Tm2SeS2 [C2, #5]
functional: r2SCAN meta-GGA
remark: 4f moments left out
net magnetic moment: 0.0 μB/atom

RbKMn2N2 [P4mm, #99]
functional: r2SCAN meta-GGA
largest atomic moment: 2.84 μB
magnetisation: 0.00 T
size of the spin polarisation at Fermi level: 0.0 %
lead of parallel spins over the best other order: -137 meV per magnetic atom

Ca2BeWN4 [C2, #5]
functional: r²SCAN+rVV10
theoretical band gap: 3.1 eV

RbCdIn2P3 [Ama2, #40]
functional: HSE06 hybrid DFT
theoretical least direct gap: 0.79 eV

LiBaTaSe4 [I-4, #82]
functional: DFT (PBE)
density: 4.88 g/cm³
cohesive energy: 4.39 eV/atom

Sr2VO(AsO4)2 [Cc, #9]
functional: r²SCAN+U
remark: the magnetic order is undecided
net magnetic moment: 0.1 μB/atom

CsCl-type nickel beryllide
functional: DFT (PBE)
net magnetic moment: 0.0 μB/atom

Be4Te3Se [P-4m2, #115]
functional: r2SCAN meta-GGA
formation energy: -0.6 eV/atom